{"formula": "YGa2N3", "sg": "P-3m1, no. 164", "xc": "PBE", "B_0 [GPa]": 176}